r2SCAN+rVV10 run on beta-V2O5 finished: exfoliation energy normalised by in-plane area = 24.4 meV Å⁻², E_exf (no vdW term) = 6.23 meV Å⁻²
r2SCAN+rVV10 run on AlSc3O6 (space group R-3) finished: bulk modulus K = 197 GPa
DFT-r2SCAN run on FeMn3Ge2 (space group Cm), (0 1 0) face finished: work function φ = 4.4 eV
r2SCAN+U+rVV10 run on MnZnTeO6 (space group P312), (0001) face finished: semi-local DFT ionization potential (IP) = 7.90 eV, semilocal EA = 5.31 eV
DFT-HSE06 run on wurtzite InSb (space group P63mc) finished: computed energy gap = 0.4 eV; vs observed: InSb (zincblende, F-43m): band gap = 0.18 eV (298 K)
DFT-r2SCAN run on TbKTe2 (space group R-3m) finished: density = 5.25 g/cm³, energy above the convex hull of competing phases = -152 meV per atom
DFT-HSE06 run on CaFe2O4-type Y2SrO4 finished: HSE06 Fermi surface complexity factor for electrons = 1.1, HSE06 conduction-band effective mass in the light-mass direction = 0.53 m_e, m_e* (HSE06, heaviest direction) = 1.27 m_e, minimum same-k energy spacing from the lowest conduction band to the next near the conduction band minimum in HSE06 = 0.41 eV, assured Fermi surface complexity factor for electrons from HSE06 = 1.1, assured conduction-band density of states effective mass at the HSE06 level = 0.81 m_e
r2SCAN+rVV10 run on NbYGe (space group P4/nmm) finished: bulk modulus K = 110 GPa